First-principles data

According to PBEsol, ZrHgCu2S2Te2 (C2) has a volume of 24.6 Å³ per atom.
At the r2SCAN level, Mn2B (I4/mcm) shows a density of states within about 0.2 eV of the Fermi level of 0.788 states/eV per atom.
At the r2SCAN level, Zn2Rh4HfSi (P4/mmm) shows a lattice constant a of 4.190 Å, a lattice constant c of 6.340 Å, a density of 11.17 g/cm³ and a mean distance to the nearest neighbour of 2.589 Å.
According to r2SCAN, CrZr2HfC4 (P-1) (ordered P-1 structure) has a volume of 12.0 Å³ per atom.